Calculated properties

Formula	Space group	Case	Functional	Remark	Result
monoclinic KMgSbBr2Cl4	No. 5	-	HSE06 hybrid DFT	-	arithmetic mean of the Voigt and Reuss shear moduli 5.60 GPa; E_Hill 14.92 GPa; KMgSbCl6–KMgSbBr6 mixing energy (P312 endmembers as reference) -0.080 meV/atom; Poisson's ratio from the Hill-averaged bulk and shear moduli 0.333; polycrystalline longitudinal sound velocity 2.822 km s⁻¹; transverse wave speed c_T in a polycrystalline solid 1.411 km s⁻¹
hexagonal ScAuSn	No. 186	(10-10) surface plane, d_slab = 15.7 Å	r2SCAN meta-GGA	-	vacuum work function 4.62 eV
tetragonal Ni2AuCu	No. 99	(1 1 0) surface plane, d_slab = 7.7 Å	HSEsol	doubtful	vacuum work function 4.50 eV
MgCe2Cu2	P4/mbm	-	r2SCAN meta-GGA	doubtful	average volume per atom 23.3 Å3/atom
trigonal Ca2LaFe3O9	No. 164	-	vdW-DF-C09	-	calculated bandgap energy 0.00 eV
B20 CoSi	-	substitutional Nb impurity at the Si site, substitution level 1/16	DFT (PBEsol)	-	substitution energy E_sub 1.84 eV
orthorhombic CoNiInSb	No. 51	-	HISS	-	D(E) averaged from about 0.4 eV below to about 0.4 eV above E_F 0.355 states/eV per atom; spin polarization P close to the Fermi level -7.23 %; largest on-site spin moment 1.684 μB
Al4GeSiO10	Amm2	N substituting for O (site 4 of 6), 1 in 30	r2SCAN meta-GGA	-	total spin moment m_s of the cell 1 μB; largest on-site spin moment 0.641 μB